First-principles data

1. monoclinic yttrium copper telluride YCu2Te3 [C2/m], (2 0 -1) face: r²SCAN (remark: on (20−1), O next to Y, H to Te) Ea(H2O* dissociation, r2SCAN) 1.21 eV, Ea(H2O(g) dissociative adsorption, r2SCAN) 0.33 eV, adsorption energy ΔE_ads of H2O dissociated into neighboring fragments, calculated with r2SCAN -0.06 eV, r2SCAN transition-state energy for H2O dissociation 0.325 eV
2. Zn2Co3O8 [P4332]: r²SCAN compression modulus 167 GPa
3. orthorhombic AlCu2GaMg28O32 [Cmmm]: DD-r2SCANH with spin-orbit coupling calculated bandgap 4.18 eV
4. orthorhombic IPrTe [Pmmn], carbon at an interstitial site: r2SCAN+rVV10, against HSE06's band edges (remark: 4f levels left out) donor level below the CBM 1.65 eV